With DFT-PBEsol, we obtain for random substitution of tantalum by tungsten in Ta (space group Im-3m, no. 229) (6.0 per 100 lattice sites) a minimum interatomic distance r_min for W-W pairs of 2.76 Å, a minimum interatomic distance r_min for W-Ta pairs of 2.76 Å and a minimum interatomic distance r_min for Ta-Ta pairs of 2.79 Å.